Computed values

GGA-PBE gives a (010)-oriented surface of monoclinic bismuth antimonide (space group No. 11) (6.7 Å thick) a surface energy σ of 0.38 J m⁻².